DFT results

* Co9AgSn2 (space group P-3m1): MACE-MPA-0 (machine-learned potential) shear modulus (Hill average) 29.87 GPa, Young's modulus (Hill average) 84.74 GPa, elastic constant C11 257.0 GPa, elastic constant C12 142.5 GPa, elastic constant C13 122.7 GPa, elastic constant C33 267.5 GPa